DFT results

DFT (r2SCAN) predicts that BaGeB2O6 (space group P1, no. 1) has a bulk modulus B0 of 82 GPa.
DFT (PBE) gives NaCo5O8 (space group R-3m, no. 166) a largest atomic magnetic moment of 2.32 Bohr magnetons, a magnetic polarization J of 0.00 T, an abs((N_↑ − N_↓)/(N_↑ + N_↓)) at EF of 0.0 % and an energy change from FM to the most stable non-FM ordering of -17 meV per magnetic atom.